Q: What does HSE06 give for an N vacancy with added H near the interface of Si3N4 on Si(001) (2.1 Å into the amorphous Si3N4 from interface 1) (remark: one site in one model; the defect moves or rebonds away from this site)?
A: The net spin magnetic moment in charge state 0 is 0.00 μ_B, the nearest-neighbour distance of the H atom (H–Si), q = 0 is 1.476 Å and the atomic charge of H in the intrinsic atomic orbital basis, charge state 0 is -0.16 e.

Q: What does HSE06 give for B on Si's site with added H near the interface of pseudomorphic Si0.75Ge0.25 on Si(001) (located in Si, interface 1 at a distance of 7.5 Å) (remark: one site in one model; the passivant doesn't stay bonded at the defect)?
A: The net spin magnetic moment in charge state -1 is 1 μ_B and the Hirshfeld spin moment of the H atom carrying the most spin, charge state -1 is 0.17 μ_B.

Q: What does HSE06 give for oxygen at an interstitial site near the junction of monoclinic-phase HfO₂(001) and amorphous SiO₂ (0.3 Å into the monoclinic HfO2 from interface 2, bonded to 2 O at charge +2, bonded to 2 Hf + 1 Si at charge -2) (remark: one site in one model)?
A: The net spin magnetic moment in charge state -1 is 1 μ_B, the nearest-neighbour distance of the O atom (O–Hf), q = -1 is 2.070 Å, the atomic charge of O in the intrinsic atomic orbital basis, charge state -1 is -0.48 e and the Hirshfeld spin moment of the O atom carrying the most spin, charge state -1 is 0.73 μ_B.

Q: What does HSE06 give for a vacant O site with SH introduced, near the interface of amorphous Al₂O₃ on amorphous InGaZnO₄ (in the amorphous InGaZnO₄, 0.2 Å away from interface 1) (remark: one site in one model; the passivant doesn't stay bonded at the defect)?
A: The net spin magnetic moment in charge state +5 is 0.00 μ_B.

Q: What does HSE06 give for interstitial O near the interface of amorphous ZrO2 on amorphous Al2O3 (1.2 Å into the amorphous Al2O3 from interface 2, bonded to 1 Al + 1 O + 1 Zr at charge 0, bonded to 2 Al + 1 Zr at charge -2) (remark: one site in one model)?
A: The net spin magnetic moment in charge state -1 is 1 μ_B, the nearest-neighbour distance of the O atom (O–Al), q = -1 is 1.901 Å, the atomic charge of O in the intrinsic atomic orbital basis, charge state -1 is -0.66 e and the Hirshfeld spin moment of the O atom carrying the most spin, charge state -1 is 0.54 μ_B.

Task: estimate the HSE06 result for an ordinary Si-Si bond in the interfacial region of SiO₂ on relaxed Si₀.₂₅Ge₀.₇₅(001) (0.4 Å into the Si0.25Ge0.75 from interface 1, at a site bonded to 1 Ge + 1 O + 2 Si) (remark: one site in one model).
Answer: net spin magnetic moment in charge state 0 0.00 μ_B and shortest distance across the site, Si-Si (charge state 0) 2.34 Å

Q: What does HSE06 give for interstitial oxygen close to the interface of SiO₂ with the (1-100) face of 4H-SiC (4H-SiC side of interface 2, 0.0 Å deep, C_1Si_1 in the +1 state, Si_2 in the -2 state) (remark: one site in one model; its rebonding leaves an atom further out short of a bond; its depth differs with its charge)?
A: The net spin magnetic moment in charge state -1 is 1 μ_B, the nearest-neighbour distance of the O atom (O–Si), q = -1 is 1.527 Å, the atomic charge of O in the intrinsic atomic orbital basis, charge state -1 is -1.03 e and the Hirshfeld spin moment of the C atom carrying the most spin, charge state -1 is 0.58 μ_B.

Q: What does HSE06 give for an O vacancy near the interface of amorphous La2O3 on amorphous SiO2 (4.9 Å into the amorphous La2O3 from interface 2, at a site bonded to 4 La) (remark: one site in one model)?
A: The net spin magnetic moment in charge state +1 is 1 μ_B, the minimum lanthanum–lanthanum separation across the vacancy in the +1 charge state is 3.71 Å and the Hirshfeld spin moment of the La atom carrying the most spin, charge state +1 is 0.26 μ_B.

Q: What does HSE06 give for interstitial Ge near the interface of HfO2/SiO2 on Si0.75Ge0.25(001) strained to Si (0.9 Å into the Si0.75Ge0.25 from interface 4, the lower (001) face of Si0.75Ge0.25 against SiO2, bonded to 3 O at charge +2, bonded to 2 Si at charge -1) (remark: one site in one model)?
A: The net spin magnetic moment in charge state -1 is 1 μ_B, the nearest-neighbour distance of the Ge atom (Ge–Si), q = -1 is 2.270 Å, the atomic charge of Ge in the intrinsic atomic orbital basis, charge state -1 is -0.32 e and the Hirshfeld spin moment of the Ge atom carrying the most spin, charge state -1 is 0.41 μ_B.

Task: estimate the rev-vdW-DF2 on r²SCAN+rVV10 geometries result for one H2O molecule on free-standing graphene with a 16-atom hole (four rings, fused as in pyrene) whose 10 rim atoms each carry one F (at the physisorption minimum) (remark: the spin state depends on the k-mesh).
Answer: total spin magnetic moment 0.00 μ_B

Task: estimate the HSE06 result for As substituting for the Si of a Si dangling bond back-bonded to two N and one O, near the Si₂N₂O/Si(001) interface (in the amorphous Si₂N₂O, 3.4 Å away from interface 2) (remark: one site in one model).
Answer: net spin magnetic moment in charge state -1 1 μ_B, nearest-neighbour distance of the As atom (As–N), q = -1 1.866 Å, atomic charge of As in the intrinsic atomic orbital basis, charge state -1 0.71 e and Hirshfeld spin moment of the As atom carrying the most spin, charge state -1 0.60 μ_B

Task: estimate the HSE06 result for a SH-treated Si dangling bond (N3 back-bonded) near the Si₃N₄/GaN interface on the polar faces (5.1 Å inside the a-Si₃N₄ layer, measured from interface 2 with the N-face (000-1) of GaN) (remark: one site in one model; the passivant also bonds to other atoms; its rebonding leaves an atom further out short of a bond; its depth differs with its charge).
Answer: net spin magnetic moment in charge state +2 0.00 μ_B